ωB97M-V without VV10//ωB97X-D3(BJ) gives gaseous IrCl(CO) (name: carbonylchloroiridium) a dipole moment of 2.70 D.
ωB97M-V without VV10//ωB97X-D3(BJ) predicts that gaseous SiMe3(iBu) (name: isobutyltrimethylsilane) has a dipole moment of 0.09 D.
scalar-relativistic r²SCAN predicts that the Y–Hg pair (neutral atoms, isolated) (lowest electronic state found, positive if the Hg end is positive) has a dipole moment at a separation of 2.4 Å of -2.08 D, a dipole moment at a separation of 2.6 Å of 0.01 D, a dipole moment at a separation of 2.8 Å of -0.05 D and a dipole moment at a separation of 3 Å of -0.12 D.
PBE0-D3(BJ) gives gaseous ZnHI a dipole moment of 1.24 D, an E(HOMO) of -7.73 eV, a calculated H-L gap of 6.91 eV, a ZPE correction to the electronic energy of 18.6 kJ/mol, a standard molar entropy at 298 K of 264 J/(mol K) and a harmonic frequency of the mode with the highest IR intensity of 1992 cm-1.
ωB97M-V without VV10//ωB97X-D3(BJ) predicts that gaseous c-C4HF7 (name: heptafluorocyclobutane) has a dipole moment of 1.44 D and a mean static electronic polarisability of 7.75 Å3.
scalar-relativistic r²SCAN gives the Sc–Cr pair (neutral atoms, isolated) (lowest electronic state found, positive if the Cr end is positive) a dipole moment at a separation of 1.1 Å of 0.47 D, a dipole moment at a separation of 1.2 Å of 0.01 D, a dipole moment at a separation of 1.3 Å of -0.47 D, a dipole moment at a separation of 1.4 Å of -2.92 D, a dipole moment at a separation of 1.5 Å of -2.77 D and a dipole moment at a separation of 1.6 Å of -2.68 D.
ωB97M-V without VV10//ωB97X-D3(BJ) gives gaseous Sb(CF3)2 (name: bis(trifluoromethyl)antimony) a dipole moment of 2.71 D.
ωB97M-V without VV10//ωB97X-D3(BJ) predicts that gaseous RhCp(C2Me2)(CO) (name: (2-butyne)(carbonyl)(cyclopentadienyl)rhodium) has a dipole moment of 1.93 D.
rev-vdW-DF2 gives gaseous AsCl3 (from the crystal with space group P212121, 4 formula units per primitive cell) a dipole moment of 1.64 D, a lowest harmonic frequency of 136 cm-1 and an average As–Cl bond length of 2.201 Å.
PBE0-D3(BJ) gives gaseous ZrCl4(NCMe) (NCMe: acetonitrile) a dipole moment of 8.89 D, an E(HOMO) of -8.61 eV, a calculated H-L gap of 6.38 eV, a ZPE correction to the electronic energy of 136.1 kJ/mol, a standard molar entropy at 298 K of 473 J/(mol K) and a harmonic frequency of the mode with the highest IR intensity of 403 cm-1.
ωB97X-D3(BJ) predicts that gaseous OsO2(OH)2 has a dipole moment of 2.45 D.
ωB97M-V without VV10//ωB97X-D3(BJ) predicts that gaseous Ti(NMe2)2(OH)2 (name: bis(dimethylamido)dihydroxotitanium) has a dipole moment of 1.06 D.